TASK predicts that a neutral Na interstitial in Rb3NaRu2O8 [P-3m1] (28-atom cell) has a net spin moment of the cell of 7 μB and a largest spin moment on one atom of 1.135 μB.